Computed values

PBEsol (partly with r2SCAN force constants) + T-matrix run on 3C-SiC in F-43m, Fe on C's site, charge +2, 2 unpaired electrons, Fe relaxed off the site, like an interstitial beside a vacancy (remark: not checked against measurements; the defect's scattering is probably a little low; a charged defect's resonance can depend on the cell's size; leaves out scattering by the defect's spin or reorientation; from a small supercell, whose images affect the defect strongly; rough, as it relaxed to another structure than r2SCAN's; that move may be an artifact of one k-point; rough, as its distortion may be an artifact of one k-point; sensitive to a small gap between the defect's levels) finished: lowest resonance frequency in phonon scattering from the phase shifts, including broad resonances = 3.7 THz
HSE06 (partly with r2SCAN force constants) + T-matrix run on alpha-Al2O3 in R-3c, interstitial Si, charge +2 (remark: not checked against measurements; the defect's scattering is probably a little low; a charged defect's resonance can depend on the cell's size) finished: lowest resonance frequency in phonon scattering from the phase shifts, including broad resonances = 4.8 THz
HSE06 (partly with r2SCAN force constants) + T-matrix run on InAs, La_In center, neutral charge state (remark: not checked against measurements; from a small supercell, whose images affect the defect strongly) finished: lowest resonance frequency in phonon scattering from the phase shifts, including broad resonances = 1.1 THz
HSE06 (partly with r2SCAN force constants) + T-matrix run on BN in F-43m, cubic, Hᵢ center, in the q = -1 charge state (remark: not checked against measurements; the defect's scattering is probably a little low; a charged defect's resonance can depend on the cell's size) finished: lowest resonance frequency in phonon scattering from the phase shifts, including broad resonances = 10 THz
PBEsol (partly with r2SCAN force constants) + T-matrix run on beta-Si₃N₄, Ti_Si center, neutral charge state (remark: not checked against measurements; this method makes the pure crystal's conductivity far too high) finished: lowest resonance frequency in phonon scattering from the phase shifts, including broad resonances = 5.1 THz
r2SCAN + T-matrix run on GaN, Feᵢ center, q = +1, 3 unpaired spins (remark: not checked against measurements; the defect's scattering is probably a little low; a charged defect's resonance can depend on the cell's size; leaves out scattering by the defect's spin or reorientation) finished: lowest resonance frequency in phonon scattering from the phase shifts, including broad resonances = 3.6 THz
r2SCAN + T-matrix run on diamond-cubic Ge in Fd-3m, interstitial P, charge -1 (remark: not checked against measurements; rough, as its electronic state depends on the k-points; rough, as an atom is too loosely held to be harmonic; sensitive to a small gap between the defect's levels) finished: lowest resonance frequency in phonon scattering from the phase shifts, including broad resonances = 1.5 THz
PBEsol (partly with r2SCAN force constants) + T-matrix run on ZnO, Feᵢ center, q = +2, 4 unpaired spins (remark: not checked against measurements; the defect's scattering is probably a little low; a charged defect's resonance can depend on the cell's size; leaves out scattering by the defect's spin or reorientation; sensitive to a small gap between the defect's levels) finished: lowest resonance frequency in phonon scattering from the phase shifts, including broad resonances = 1.6 THz
HSE06 (partly with r2SCAN force constants) + T-matrix run on GaInZnO₄ in R3m, rhombohedral, Si_In center, ordered model, q = +1 (remark: not checked against measurements; the defect's scattering is probably a little low; a charged defect's resonance can depend on the cell's size; the real, disordered material conducts heat much less well) finished: lowest resonance frequency in phonon scattering from the phase shifts, including broad resonances = 2.7 THz
PBEsol (partly with r2SCAN force constants) + T-matrix run on rutile SnO2 in P42/mnm, Fe on Sn's site, charge +1, 3 unpaired electrons (remark: not checked against measurements; the defect's scattering is probably a little low; a charged defect's resonance can depend on the cell's size; leaves out scattering by the defect's spin or reorientation; the change in the bonds probably reaches beyond the atoms calculated; sensitive to a small gap between the defect's levels) finished: lowest resonance frequency in phonon scattering from the phase shifts, including broad resonances = 4.4 THz
PBEsol (partly with r2SCAN force constants) + T-matrix run on AlN, Ta_Al center, charge state +1, 1 unpaired electron (remark: not checked against measurements; the defect's scattering is probably a little low; a charged defect's resonance can depend on the cell's size; leaves out scattering by the defect's spin or reorientation; from a small supercell, whose images affect the defect strongly; the force constants are rough; sensitive to a small gap between the defect's levels) finished: lowest resonance frequency in phonon scattering from the phase shifts, including broad resonances = 2.5 THz
PBEsol (partly with r2SCAN force constants) + T-matrix run on C in Fd-3m, Ir on C's site, charge +1 (remark: not checked against measurements; from a small supercell, whose images affect the defect strongly) finished: lowest resonance frequency in phonon scattering from the phase shifts, including broad resonances = 4.8 THz
PBEsol (partly with r2SCAN force constants) + T-matrix run on AlAs, F_As center, charge state +2, F relaxed off-center (remark: not checked against measurements; the defect's scattering is probably a little low; a charged defect's resonance can depend on the cell's size) finished: lowest resonance frequency in phonon scattering from the phase shifts, including broad resonances = 4.0 THz
PBEsol (partly with r2SCAN force constants) + T-matrix run on B3 AlP, Na_Al center, in the q = -2 charge state (remark: not checked against measurements; the defect's scattering is probably a little low; a charged defect's resonance can depend on the cell's size) finished: lowest resonance frequency in phonon scattering from the phase shifts, including broad resonances = 2.1 THz
PBEsol (partly with r2SCAN force constants) + T-matrix run on diamond cubic Si in Fd-3m, interstitial Fe, neutral, 2 unpaired electrons (remark: not checked against measurements; leaves out scattering by the defect's spin or reorientation; from a small supercell, whose images affect the defect strongly) finished: lowest resonance frequency in phonon scattering from the phase shifts, including broad resonances = 5.3 THz
r2SCAN + T-matrix run on InP, P vacancy, in the q = +1 charge state (remark: not checked against measurements; the defect's scattering is probably a little low; a charged defect's resonance can depend on the cell's size; a lower structure may have been missed; this charge state may not be the stable one) finished: lowest resonance frequency in phonon scattering from the phase shifts, including broad resonances = 1.0 THz
PBEsol (partly with r2SCAN force constants) + T-matrix run on wurtzite BeO in P6₃mc, hexagonal, S_O center, neutral charge state (remark: not checked against measurements) finished: lowest resonance frequency in phonon scattering from the phase shifts, including broad resonances = 8.4 THz